Simulation summary

| formula | symmetry | theory | energy above the hull (EAH) [meV/atom] | cohesive energy [eV/atom] | volumetric mass density [g cm⁻³] | formation energy per atom including spin-orbit coupling [eV/atom] |
|---|---|---|---|---|---|---|
| Cl6 La1 Li1 Pb1 | P-31c, no. 163 | r2SCAN+rVV10 | 90 | 4.02 | 3.74 | -2.110 |